Computed values

Calculations on Cs2MgSnSe4 (I-42m) with HSE06 yield a computed E_gap of 2.89 eV.